Within r2SCAN+rVV10, a Re adatom on W(110) (remark: this method missed its lab check on barriers) is found to have an Ea for hopping along the fast-diffusion direction of 1.056 eV.

wurtzite GaN alloyed with In at 33.3% of the cation sites ((0001) film at +1% biaxial strain, one quasi-random Ga32In16N48 cell) was studied in r2SCAN+rVV10, where its crystallographic density equals 6.431 g/cm3, its effective polar phonon frequency normal to the c axis equals 504 cm⁻¹ and its effective polar phonon frequency parallel to c equals 484 cm⁻¹.

An N atom (bonded to C and N, and to Ru of the surface) of intact adsorbed 1,2,4-triazole on Ru(0001)-p(2×2)-O (θ = 1/4, hcp sites) (coverage 0.99 per nm²) was studied in RPBE ΔSCF on r2SCAN+rVV10 geometries (remark: its lab check passed, but had no case like this), where its BE(N 1s) relative to the Fermi edge with single-line experimental calibration equals 400.03 eV.

Within r2SCAN+rVV10, the reaction Mo(CO)5* + H2 → Mo(CO)4(H2)* + CO on Mo(CO)6-treated amorphous TiO2 (4.1 OH/nm², Mo(CO)5 adsorbed, CO released) (1.46 nm² cell) (remark: one patch of a glass that a learned potential made) is found to have a Bader charge of the reacting Mo atom at the transition state of 1.45 e and a Bader charge of the reacting C atom at the transition state of 1.18 e.

The reaction 1/2 H2(g) → H(surface) on Ge(100)-p(2×2) + 1.6 H/nm², adsorbed on the bare buckled-dimer surface (1.28 nm² cell) was studied in rev-vdW-DF2//r2SCAN+rVV10 (remark: r2SCAN+rVV10 missed its lab check on metals), where its average ΔE of reaction over the coverage range from zero to the present coverage equals -0.41 eV.

the reaction Ru(C6H6)(chd)* → Ru(cyclo[CH2CHCHCHCHCH])(C6H6)* + H* on Ru/Si-terminated CsCl-type RuSi(110) (chd: 1,3-cyclohexadiene) was studied in harmonic transition-state theory on RPBE//rev-vdW-DF2, where its log10(k_rev/s⁻¹) at 300 °C, per site at unit coverages equals 13.1 and its log10 γ at 300 °C, γ = reaction probability per gas-surface collision equals -17.4.

A C atom (bonded to 3 H and Si; one of 3 alike) of intact adsorbed SiMe3Cl on bare NiSi(010), in the setting Pnma, whose b is the shortest axis (coverage 0.89 per nm²) was studied in RPBE ΔSCF on r2SCAN+rVV10 geometries (remark: not checked against measurements; the thin slab distorts; the surface is metastable, as it has a lower form; at best metastable, as a reacted form is lower; the hole is probably overscreened in this small cell), where its C 1s core-level shift relative to C bonded to 3 H and Si in gas-phase SiMe3Cl (adsorbate-free surface's work function added) equals -0.97 eV.

gaseous AlMe(iBu) (name: isobutyl(methyl)aluminium) was studied in ωB97M-V//ωB97X-D3(BJ), where its cation energy change on optimisation from the neutral molecule's geometry equals -1.01 eV and its energy of the optimised anion relative to the vertically formed anion equals -0.33 eV.

antipolar orthorhombic (Pbca) HfO2 co-doped with 6.25 cat.% La and 6.25 cat.% Nb (stress-free, one quasi-random Hf28La2Nb2O64 cell) was studied in DFT-PBEsol (remark: not checked against measurements), where its short lattice constant of the pseudocubic cell equals 5.030 angstrom, its intermediate pseudocubic lattice parameter equals 5.080 angstrom and its largest pseudocubic lattice parameter equals 5.236 angstrom.

Within DFT (r2SCAN), interstitial F at the Σ3 (112)[1-10] symmetric tilt grain boundary in IrAl with the CsCl structure (one solute atom per 0.88 nm²) (remark: not checked against measurements) is found to have an E_seg at the most stable site, relative to a bulk IrAl interstitial site (negative = bound) of -2.43 eV.

Within rev-vdW-DF2//r2SCAN+rVV10, SbMe3 adsorbed on α-cristobalite SiO2(101) with 4.9 single silanols per nm² (coverage 0.61 per nm², intact) (remark: the same calculation in r2SCAN+rVV10 missed its lab check) is found to have an adsorption energy E_ads (negative = exothermic) of -0.43 eV.

[Cu(C2O4)(OH)(H2O)2]− in water (square pyramidal, doublet, ligand bound by 2 carboxyl O; ligand, in any protonation state: oxalate) was studied in ωB97M-V/SMD//B3LYP-D4 with no outer waters, where its HOMO energy equals -9.505 eV, its LUMO energy level (E_LUMO, potentially a diffuse state) equals 0.045 eV, its implicit-solvent free energy of solvation equals -390.0 kJ mol⁻¹ and its dipole moment about the center of mass equals 18.72 D.

Rh on Al's site in alpha-Al2O3 (R-3c) (net spin 1 μB at charge -1 and 2 μB at charge -2) was studied in HISS (remark: this method missed its lab check), where its ε(2-/-) − Ev equals 6.77 eV and its Ec − ε(2-/-) equals 2.67 eV.

The H–C complex (H_i–C_Si) in Si (charge -1, C3v symmetry, local vibrational mode: the highest of 4, mainly a stretch of C-H) was studied in RPBE at r2SCAN's lattice (remark: rough, as the stretch pulls hard on its neighbours), where its harmonic vibrational frequency (64-site supercell, single k-point) equals 2270 cm⁻¹.

Within hybrid DFT (HSE06), amorphous InGaZnO4 containing an O_i defect (at a site where it rests at charge 0 as a peroxide ion, with O bonded to Ga at 1.99 Å, Zn at 2.06 Å, In at 2.30 Å, and O bonded to Zn at 1.99 Å, Zn at 2.20 Å) (remark: a learned potential made the glass; not checked against measurements, and a related check on crystals missed; the RPA puts such levels lower in energy; one site in one model) is found to have an Ec − ε(2-/0) of 1.31 eV.

Within B3LYP-D4/C-PCM, the wet-etch step in which aqueous H2O2 breaks the Si-O bond of the SiO2 cluster model Si(OSiH3)F2-OSiH3 while keeping its own O-O bond (3 further explicit waters, etchant at 1 mol/L, associative path) (remark: this method missed its lab check) is found to have a free energy rise between the two structures that determine the ωB97M-V barrier (25 °C) of 80.9 kJ mol⁻¹.